Computed values

[r²SCAN] tetragonal Mg12 Sr1 in I4/mmm: free-carrier plasma frequency = 4.4 eV, Fermi-surface rms of the electron group velocity = 0.71 ×10⁶ m/s, total DOS at the Fermi level (both spins) = 0.37 per eV per atom, λ = 0.22, transport electron-phonon coupling constant = 0.21, phonon energy at 50% of the integrated transport EPC strength λtr = 19 meV